Calculated properties

Cl2 adsorbed on fluorinated monoclinic HfO2(001), with 7.6 bridging F per nm², coverage 0.95 per nm², intact / r2SCAN+rVV10 (remark: one of several forms of this termination; the surface is metastable, as it has a lower form) / shortest adsorbate–surface Cl–Hf distance 2.74 Å / largest adsorption-induced change in Cl-Cl bond length 0.032 Å